| Formula | Case | Method | Remark | Anisotropic component (A∥ − A_iso)/2 of the ⁹¹Zr hyperfine tensor [MHz] |
|---|---|---|---|---|
| m-zirconia | Ca_Zr–F_O pair, charge 0, spin 1/2, on the O site with 3 Zr at a mean 2.09 Å, about C1 symmetry, nucleus: Zr with 7 O at 1.99 to 2.35 Å, 2.14 Å from the atom with the most spin | HSE | this charge is never the stable one; the isotropic part lacks core polarization | -1.90 |